hexagonal Fe3Sn, cadmium substituting for iron, 1 in 18
functional: PBEsol
substitutional energy: 1.50 eV

In2SnO5 (Cmcm), (001) surface, 5.2 Å film
functional: r²SCAN
calculated minimum direct energy gap: 1.284 eV

Co3IrAl4 (Pmmm)
functional: PET-OMat-S (machine-learned potential)
formation energy from the elements: -0.68 eV/atom

CsAgZrF6 (P312), neutral H interstitial, 27-atom cell
functional: HSE06
max. displacement of host atoms: 1.336 Å

Fe4Co3NiPt4 (Imm2)
functional: r²SCAN
magnetic moment: 1.67 Bohr magnetons per atom

ordered HgS0.5Te0.5 (I-42d), neutral vacancy on the tellurium sublattice, 32-atom cell
functional: HSE03
calculated maximum gap around the Fermi energy: 0.777 eV
calculated occupied-unoccupied gap: 0.777 eV

MgCdSe2 (P-4m2)
functional: r2SCAN+D3(BJ)-ATM
reciprocal of the direction-averaged inverse hole effective mass: 0.420 m_e
enthalpy of mixing ΔH_mix from the F-43m end members CdSe and MgSe: 1.809 meV/atom

ordered Sn0.375Si0.125Ge0.5 (Amm2), neutral germanium-on-tin antisite (next to 2 Ge and 2 Sn), 32-atom cell
functional: HSE12s
electronic density of states near the Fermi level (within about 0.4 eV): 0.042 states/eV per atom